DFT results

Mn2NiS2Se [P3m1, No. 156] by DFT-PBE (remark: doubtful) => net magnetic moment μ 1.24 Bohr magnetons per atom